r²SCAN+rVV10 predicts that a C atom (bonded to H and 2 C; one of 3 alike) of intact adsorbed pyridine on amorphous HfO2 with 6.7 OH per nm² (coverage 0.84 per nm²) (remark: one small patch, and a learned potential made the glass) has a bond length d(C-H) of 1.08 Å, a C–C bond length of 1.39 Å and a vertical position with respect to the top non-H surface atom prior to adsorption of -0.4 Å.
PBE0-D3(BJ)//ωB97X-D3(BJ) predicts that the gas-phase ion-pair formation e⁻ + BHEt → BH⁻ + C2H5⁺ + e⁻ (remark: not checked against measurements) has a minimum energy thermochemically required for the reaction at 0 K of 11.49 eV.
rev-vdW-DF2 gives H2* + I* → HI* + H* on an Al/Sc-terminated Al3Sc(111) slab (remark: a lower path, on which other bonds change too, may exist) a dTS(H–H) of the breaking bond of 1.43 Å, a H-I separation at the saddle point for the nascent bond of 1.75 Å, a magnitude of the imaginary frequency at the transition state in the rigid-slab approximation of 490 cm-1, a net adsorbate charge at the transition state from Bader analysis of -0.80 e and a zero-point energy correction to the forward activation energy of -0.13 eV.
HSE06//r²SCAN+rVV10 predicts that the reaction H(surface) + 1/2 Br2(g) → Br(surface) + 1/2 H2(g) on Si0.5Ge0.5(100)(2×1) with one H per dimer atom, after H-to-Br exchange of 3.3 H/nm² (lateral cell area of 1.23 nm²) (remark: r2SCAN+rVV10 missed its lab check on metals; one random arrangement of the alloy) has an average reaction energy from zero to this coverage of -1.26 eV.
r²SCAN + Boltzmann transport with electron-phonon scattering gives CsCl-type YCd (remark: this method missed its lab check) a resistivity due to electron-phonon scattering at 295 K of 28.1 uOhm cm and an electron mean free path λ at 295 K, from the ρλ product and the phonon-limited resistivity of 4.58 nm.
DFT (r2SCAN) gives glide on (10-10) with slip vector 1/3[-12-10] in CdSe (#186) (narrowly spaced planes, interplanar spacing 1.25 Å) a length of the slip vector, b of 4.340 Å.
PBEsol on r²SCAN geometries predicts that Mo_i diffusion in W2C (#162) (remark: not checked against measurements) has an in-plane migration barrier, (001) plane of 0.96 eV, an Em (3D) of 1.27 eV and a formation energy of the highest transition state for Mo migration, referenced to bulk Mo of 6.78 eV.
r²SCAN+rVV10 gives the band of the antisymmetric C-H stretch of CH3 bonded to N (mixed with the C-H stretch of CH3 bonded to N; the lower in wavenumber of 2 such; 5 modes per cell) at the reacting site after the step N-H* + Hf(NMe2)4 → N-Hf(NMe2)3* + HNMe2 on AlN(10-10) with all Al on-top sites singly occupied by NH2 and all N on-top sites by H (lateral cell size 0.9 nm²) (remark: noisy force constants; the product may have lower forms) a lowest harmonic normal-mode frequency within the band of 2917 cm-1, an ω_harm (highest mode of the band) of 2962 cm-1, a harmonic frequency ω seen with the IR field perpendicular to the surface plane of 2924 cm-1 and a harmonic frequency for in-plane polarization of 2930 cm-1.
r²SCAN+rVV10 gives (cyclopentadienyl)trimethoxohafnium adsorbed on Si(100)-(2×1), with one H on each dimer atom (1.18 nm² cell) a d_min(Hf_molecule–H_surface) of 3.20 Å.
PBE0-D3(BJ)//ωB97X-D3(BJ) predicts that gaseous Ti(CF3)Cl3 (name: trichloro(trifluoromethyl)titanium) (remark: not checked against measurements) has a first vertical ionization energy of 11.12 eV, an adiabatic ionisation energy to the rearranged cation of 10.10 eV, a vertical EA of 2.50 eV, an EA (adiabatic) of 3.05 eV and a vertical detachment energy (VDE) of the anion of 3.52 eV.
PBEsol ΔSCF on HSE06 geometries gives a Si atom (bonded to 1 H at 1.48 Å and 4 O at 1.69 to 1.79 Å; bonded to the added H; 4.3 Å into the amorphous SiO2 from the interface) at interstitial H (charge -1; 5.2 Å into the amorphous SiO2 from the interface) in a stack of monoclinic HfO2(001) film on an amorphous SiO2 substrate (remark: atoms' shifts narrowly missed their lab check; one small model of the interface; the frozen core made Si's shifts 12% too large in test molecules) a core-level shift (CLS) of Si 2p from its mean binding energy inside the pristine (defect-free) amorphous SiO2 of -1.93 eV, a Si 2p initial-state shift with respect to the average binding energy in the interior of the amorphous SiO2 without the defect of -1.61 eV and a core-hole relaxation contribution to the Si 2p chemical shift vs. the defect-free a-SiO2 interior average of -0.32 eV.
DD-PBE0 on r²SCAN+rVV10 geometries gives perovskite SrTiO3 with 1 Zn for Sr in 4 formula units (stress-free, space group Pm) (remark: not checked against measurements) a theoretical band gap of 3.94 eV.